First-principles data

Calculations on Ga-site W (WGa) in monoclinic gallium oxide (charge +1, spin 1, on the Ga site with 6 O at a mean 2.00 Å, about C1 symmetry, nucleus: Ga with 4 O at 1.82 to 1.86 Å, 3.41 Å from the atom with the most spin) with HSE06 (remark: the isotropic part lacks core polarization) yield a ⁶⁹Ga isotropic hyperfine coupling of 32.8 MHz and a ⁶⁹Ga anisotropic hyperfine parameter b (A∥ = a + 2b) of 1.61 MHz.
With PBE0-D3(BJ)//ωB97X-D3(BJ), we obtain for the gas-phase dissociative electron attachment e⁻ + ZrCl4(NCMe) → ZrCl3(NCMe)⁻ + Cl (NCMe: acetonitrile) (remark: not checked against measurements) a thermodynamic threshold energy at 0 K of 1.64 eV.
With PBEsol ΔSCF on r2SCAN+rVV10 geometries, we obtain for a C atom (in C4H10O3P; bonded to 3 H and C) of reacted BuPO3H2 (split into C4H10O3P (on Ti) and H (on Ti)) on clean (100)-oriented TiN surface (coverage 0.56 per nm²) (remark: its lab check passed, but had no case like this; other products may be lower; the hole is probably overscreened in this small cell; a charge-transfer final state, so the main line may lie higher) a C 1s BE (vs. EF, one-point calibration to experiment) of 286.18 eV.
Calculations on one excess Os atom in hafnium diboride (HfB2) (P6/mmm) (having taken the site of one B, which it pushed off) with r2SCAN yield a μ(Os) of 0 Bohr magnetons, an Ω_rel of 31.3 Å³, a nearest Os–B separation of 2.02 Å and a nearest Os–Hf separation of 2.61 Å.
Calculations on a Zn atom (bonded to 4 O; 2.87 Å from the defect) at interstitial H (charge +1; as a hydroxyl; nearest metals Ga at 2.4 Å, In at 2.6 Å, Ga at 2.7 Å, Zn at 2.9 Å and Ga at 3.2 Å) in amorphous In-Ga-Zn oxide (In:Ga:Zn = 1:3:2) with r2SCAN (remark: not checked against measurements; a learned potential made the glass; without the cell's charged background, about 0.2 eV higher per unit of positive charge; with the core hole its sign may differ) yield an initial-state Zn 1s binding energy relative to the average for zinc in the defect-free film of -0.15 eV and a Zn 1s BE shift (initial state only, same atom, defective minus pristine) of 0.10 eV.
Calculations on a Ga atom (neighbours O at 1.84, 1.92, 1.95 and 2.09 Å; H at 1.63 Å; nearest metal Ga at 3.02 Å; 1.63 Å from the defect) at an O vacancy holding two H (charge 0; as two H on metals; the missing O was bonded to 2 In and 1 Ga; nearest metals Ga at 1.7 Å, In at 2.2 Å, In at 2.2 Å, In at 3.6 Å and Ga at 3.7 Å) in amorphous In-Ga oxide (In:Ga = 1:1) with r2SCAN (remark: such values missed their lab check; a learned potential made the glass) yield a ⁷¹Ga quadrupole coupling constant (C_Q) of -18.6 MHz and a quadrupole asymmetry parameter η of 0.69.
With r2SCAN+rVV10, we obtain for the reaction O-Hf(NEtMe)3* + H2O → O-Hf(NEtMe)2(OH)* + HNEtMe (co-reactant's ligand exchange; following O-H* + Hf(NEtMe)4 → O-Hf(NEtMe)3* + HNEtMe; the grafted Hf is bonded to two O and one OH of the surface) on amorphous HfO2 with 6.7 OH per nm² (1.19 nm² cell) (remark: not checked against measurements; one patch of a glass that a learned potential made; the reference surface relaxed to a lower form) an E_ads before reaction (negative = bound) of -0.84 eV, an E(separated products) − E(separated reactants) of -0.45 eV, an overall reaction energy at the best site found, separated reactants to separated products of -0.61 eV, an energy of reaction from isolated reactants to adsorbed products, before any product desorbs of -1.19 eV and an energy needed to release the adsorbed product into the gas phase of 0.74 eV.
With ωB97M-V/SMD//B3LYP-D4, we obtain for the first intermediate in the aqueous cleavage of the Ge-O bond of Ge(OH)3-OGe(OH)3 (a cluster model of GeO2) by F⁻ (4 further explicit waters, etchant at 1 mol/L, associative path; at this point: adduct) a bond order (Wiberg) of the Ge–O linkage to the departing fragment of 0.61, an intrinsic atomic orbital partial charge on the central germanium atom of 1.76 e, a q_IAO(leaving O) of -0.97 e and a Wiberg bond order (WBO) of the new germanium–fluorine bond of 0.46.